DFT results

crystal; space group; system; theory; result
SnSi₃CGe₃; Amm2, orthorhombic; +2% uniaxial strain along [010]; DFT (PBE); "density of states within about 0.2 eV of the Fermi energy 0.255 states/eV per atom; strain energy 2.045 meV/atom; stress along the uniaxial loading direction (positive for tension) 1.540 GPa"
ordered Si₁.₅Ge₀.₅C; Cm, monoclinic; -0.75% biaxial strain in the (001) plane; DFT (PBEsol); "density of states within about 0.4 eV of the Fermi energy 0.181 states/eV per atom; strain energy 1.097 meV/atom; mean in-plane stress σ∥ (positive = tensile) -1.423 GPa"